First-principles data

Compound & Symmetry & Case & Functional & Result \\
\hline
Ti$_{2}$RuRh & Fm$\bar{3}$m & - & CHGNet 0.3.0 (machine-learned potential) & cell volume per atom 14.8 Å^3/atom \\
Y$_{3}$Pd$_{2}$Ga$_{3}$Ge(10$\bar{1}$0) & P$\bar{6}$2m & t$_{film}$ = 12.7 Å & PET-OMat-S (machine-learned potential) & surface energy 1.11 J m-2 \\